DFT (r2SCAN) predicts that Mg$_{2}$CdIn intermetallic (space group P4/mmm) has a phonon-limited resistivity at 300 K along the best direction in r2SCAN of 5.52 μΩ cm, a ratio of the highest to the lowest resistivity by direction in r2SCAN of 1.06, a phonon-limited resistivity at 77 K by Ziman's formula in r2SCAN of 1.12 μΩ cm, a Drude lifetime of the electrons at 300 K in r2SCAN of 10.6 fs, a plasma energy in r2SCAN of 9.08 eV and a resistivity at 300 K of a square wire 8 nm wide in r2SCAN of 11.6 μΩ cm.